Simulation summary

According to r²SCAN+rVV10, the band of the O-H stretch of weakly hydrogen-bonded OH bonded to Si (the higher in wavenumber of 2 such; one mode per cell) at the reacting site before the step Mg-O-H* + Hf(NMe2)4 → Mg-O-Hf(NMe2)3* + HNMe2 (earlier: MgCp2 binds at O-H and loses Cp as CpH, then H2O replaces the grafted group's Cp with OH, releasing CpH) on α-cristobalite SiO2(101) with 4.9 single silanols per nm² (1.6 nm² cell) (remark: such values missed their lab check in r2SCAN+rVV10; other bonds also changed, which the equation doesn't show) has a harmonic wavenumber of 3689 cm-1 and a harmonic wavenumber with D in place of H of 2687 cm-1.